First-principles data

We ran PBEsol on the (001) CrPdAs surface (Pnma, #62) (11.3-Å-thick slab) (remark: doubtful: the result may have an error that comes from the set-up or the analysis) and found that its largest spin moment on one atom is 3.130 μB.

We ran PBEsol on La2GaAl2Ge (P-6m2, #187) and found that its bulk modulus is 74 GPa.

We ran DD-r2SCANH on an As-for-O substitution (As_O) (2-fold site) in palmierite-type Ba3Nb2O8 (1 out of 16) and found that its calculated widest gap near the Fermi level is 2.708 eV, its net spin moment of the cell is 1 μB and its largest spin moment on one atom is 0.373 μB.

When a neutral N vacancy in Sr2PtAuN (P4/mmm) (30-atom cell) is calculated with r2SCAN, the mean outward shift of the defect site's first shell of neighbours is -0.271 Å and the largest shift of a host atom is 0.271 Å.

We ran HSE06 on a Sn-for-Sb substitution (Sn_Sb) (4-fold site) in Ba3Mg2Cu2Sb4 (P-3m1, #164) (1 out of 16) (remark: doubtful) and found that its net spin moment of the cell is 0.000 μB and its largest spin moment on one atom is 0.000 μB.

When BSi2As (I-42d, #122) is calculated with PBEsol, the formation energy is -0.06 eV/atom.

We ran LDA on CsKNaP (P-3m1, #164) and found that its volume is 31.3 Å³/atom.

We ran SevenNet-l3i5 (machine-learned potential) on AgAuCu2In8 (I4/mmm) and found that its volume is 23.6 Å³/atom.

When a freestanding sheet of ErSeI (Pmmn, #59) (1 layer thick) is calculated with rVV10 (remark: not the ground state; doubtful: the gap is so narrow that the bands may be crossed or inverted), the calculated band gap is 0.10 eV.

When the (110) face of brannerite (UTi2O6) (6.8-Å-thick slab) is calculated with PBEsol, the magnetic moment is 0.22 μB/atom.

We ran HSE06 on the (010) Ga5P3As2 surface (Cm, #8) (7.8-Å-thick slab) and found that its electron affinity is 3.86 eV.

When a Ti-for-Zr substitution (Ti_Zr) in Zr2Pd9Ge (P4/mmm, #123) (1 out of 4) is calculated with HSE06, the substitution energy is 0.95 eV.

We ran r2SCAN on Fe2P-type Pt2Ge and found that its bulk modulus is 192 GPa.

When a Bi-for-Se substitution (Bi_Se) (site 3 of 3) in MoSSe (P3m1, #156) (1 out of 12) is calculated with LDA (remark: doubtful: it includes the strain energy of another functional's geometry), the substitution energy is 2.21 eV.

When a Mn-for-Co substitution (Mn_Co) (12-fold site) in Co21B6Sn2 (Fm-3m, #225) (1 out of 21) is calculated with BEEF-vdW, the density of states within about 0.4 eV of the Fermi level is 1.165 states/eV per atom, the spin polarisation near the Fermi level is -35.86 %, the net spin moment of the cell is 19.77 μB and the largest spin moment on one atom is 2.718 μB.

When CaTl2Br4 (C2/m) is calculated with PBEsol, the calculated band gap is 3.06 eV.